Computed values

## monoclinic Au6In2Ag [C2/m, no. 12]
SevenNet-l3i5 (machine-learned potential) results
ΔE_f: -0.13 eV/atom

## monoclinic Co3PdGe4 [C2/m, no. 12]
HSE12s results
calculated bandgap energy: 0.00 eV

## hexagonal W2TiTe6 [P-6m2, no. 187]
r²SCAN+rVV10 results
density of states within about 0.2 eV of the Fermi energy: 0.171 states/eV per atom

## CuAu-ordered InGaSb2 [P-4m2]
DFT-LDA results
total energy with respect to the R-3m structure: -130.4 meV atom⁻¹

## FeB-type TiB, uniaxial ε_[100] = +4.5%, ε_⊥ = 0
SevenNet-l3i5 (machine-learned potential) results
E_strained − E_unstrained: 22.34 meV atom⁻¹
longitudinal stress in uniaxial tension (+) or compression (−): 14.35 GPa

## cubic Hf4NiPd7Pb4 [P-43m, no. 215]
HSE06 hybrid DFT results
density of states within about 0.4 eV of the Fermi energy: 0.301 states/eV per atom

## tetragonal Sc2Pd9Ga [P4/mmm, no. 123]
BEEF-vdW results
atomic volume: 16.1 Å3/atom

## IrPt [I41/amd]
HSE06 hybrid DFT results
atomic volume: 14.5 Å3/atom

## monoclinic Ba3SrZn2O6 [C2, no. 5]
DFT (PBEsol) results
remark: doubtful
electron effective mass m*: 0.60 m_e

## monoclinic CuFe2Se4 [C2/m, no. 12]
DFT (PBEsol) results
density of states within about 0.2 eV of the Fermi energy: 0.612 states/eV per atom
near-E_F spin polarization: 23.83 %
modulus of rigidity (Hill average): 26.11 GPa
VRH-averaged elastic modulus E: 71.47 GPa
largest local magnetic moment (spin contribution): 0.831 μB
ν_H: 0.369

## cubic CuMn2Se4 [Fd-3m, no. 227], parallel spin configuration
HSE06 hybrid DFT results
calculated bandgap energy: 0.00 eV

## trigonal Pt2ZnSi2 [P-3m1, no. 164], 8 GPa
vdW-DF3-opt2 results
density of states within about 0.2 eV of the Fermi energy: 0.304 states/eV per atom

## pyrite-type GeN2, -0.5% (001) biaxial strain
DFT (PBEsol) results
atomic volume: 8.5 Å3/atom

## trigonal HfNbSe4 [P-3m1, no. 164]
PBEsol+DMFT results
largest local d moment surviving at long times in the paramagnet: 0.244 μB
maximum short-time (τ = 0) d-shell moment: 1.717 μB
mass enhancement m*/m: 1.178

## cubic AuAg [Pm-3m, no. 221]
HSE06 hybrid DFT results
remark: doubtful: it includes the strain energy of another functional's geometry
ΔE_f: 0.00 eV/atom
measured: Ag0.5Au0.5 (alloy, Fm-3m): formation enthalpy = -0.95 kcal/mol (solid solution)

## triclinic CH3N3O2S [P-1, no. 2]
rVV10 results
electron effective mass m*: 4.62 m_e

## ZrNi2In5 [I4/mmm]
DFT (PBEsol) results
ΔE_f: -0.22 eV/atom

## cubic MgAuSb [F-43m, no. 216], (001)-plane biaxial strain: +2%, cell clamped out of plane
r2SCAN meta-GGA results
remark: without LO-TO splitting
maximum zone-center phonon frequency (no LO-TO splitting): 181 cm-1

## cubic NbCr3C4 [Pm-3m, no. 221]
DFT (PBEsol) results
unit-cell edge length a: 4.183 Å
mass per unit volume: 6.737 g cm⁻³
⟨d_NN⟩: 2.091 Å
smallest first-neighbour distance of chromium: 2.091 Å
maximum first-shell Cr–neighbour separation r_max: 2.091 Å

## tetragonal Fe2ScO [I4_1/amd, no. 141], in the Fe2InO lattice
DFT (PBEsol) results
density of states within about 0.2 eV of the Fermi energy: 1.057 states/eV per atom
largest local magnetic moment (spin contribution): 1.746 μB

## Cs2IrCl2Br4 [I4/mmm]
r2SCAN meta-GGA results
ΔE_f: -1.35 eV/atom

## hexagonal BaPt3Cu2 [P6/mmm, no. 191], [0001] axis strained uniaxially by +1.2%
DFT-LDA results
atomic volume: 17.2 Å3/atom

## tetragonal Fe2SnSi [P4/mmm, no. 123]
MACE-MPA-0 (machine-learned potential) results
modulus of rigidity (Hill average): 57.63 GPa
VRH-averaged elastic modulus E: 148.5 GPa
C11: 221.4 GPa
C12: 97.72 GPa
C13: 84.33 GPa
C33: 126.9 GPa

## monoclinic Tl2BaPb2Te4 [C2/m, no. 12]
HSEsol results
calculated minimum direct energy gap: 1.140 eV